Simulation summary

non-crystalline In–Ga–Zn oxide with [In]:[Ga]:[Zn] = 3:1:1, In atom (bonded to 6 O at 2.09 to 2.37 Å) (the higher in coupling of 2 such), sample 6, generated by quenching, no defect introduced by HSE06 on r2SCAN geometries (remark: such values missed their lab check, which had only other elements; a learned potential made the glass) => C_Q (e²qQ/h) of ¹¹⁵In 229 MHz
gaseous PdMe2(PMe3), name: dimethyl(trimethylphosphine)palladium by G0W0@ωB97X-D3(BJ)//ωB97X-D3(BJ) (remark: not checked against measurements) => binding energy of occupied level 7, counted from the highest, with levels of like energy grouped 12.3 eV, binding energy of occupied level 8, counted from the highest, with levels of like energy grouped 12.6 eV, binding energy of occupied level 9, counted from the highest, with levels of like energy grouped 13.5 eV, binding energy of occupied level 10, counted from the highest, with levels of like energy grouped 14.1 eV, binding energy of occupied level 11, counted from the highest, with levels of like energy grouped 14.6 eV, binding energy of occupied level 12, counted from the highest, with levels of like energy grouped 15.3 eV